Simulation summary

Calculations on the (312̄) facet of zirconium titanium nitride (ZrTi₃N₃) [C2/m] with DFT (r2SCAN) yield a vacuum work function of 3.0 eV.

Calculations on tin tungsten molybdenum oxide (SnWMo₂O₈) [C2/m] with DFT (r2SCAN) yield a shear modulus of elasticity of 118 GPa and an elastic modulus (E) of 297 GPa.

With DFT (r2SCAN), we obtain for potassium gallium telluride (KGa₅Te₈) [P2] a V/N of 34 Å³/atom.

Calculations on potassium vanadium chloride (KVCl₆) [R3̄] with r2SCAN+rVV10 yield a V/N of 24 Å³/atom.

With DFT (r2SCAN), we obtain for Ta₂O₃F₃ [R3̄m] a transport spin polarization (negative if minority spins dominate) of 0.00 %, a lowest intraband plasma frequency over all polarization directions of 2.93 eV, a maximum plasma frequency over all directions of 3.76 eV, a bulk resistivity times mean free path, ρ0λ of 19.8 10⁻¹⁶ Ω m², a (ρλ)_min (best transport axis) of 17.9 10⁻¹⁶ Ω m² and a ρλ along the worst axis of 25.3 10⁻¹⁶ Ω m².

Calculations on Ag2HgSnSe2S2 [C2] with r2SCAN+rVV10 yield a compression modulus of 42 GPa.

Calculations on the (11-20) surface of Ga3AsS3 [R3m] with r2SCAN+rVV10 yield an ionization potential of 6.0 eV.

Calculations on the (101̄2) facet of MgAs₂O₆ [P3̄1m] with DFT (r2SCAN) yield an ionization potential of 7.7 eV.